DFT results

tetragonal NbCF (P4/mmm, No. 123)
functional: r²SCAN
shear modulus: 126 GPa
Young's modulus: 315 GPa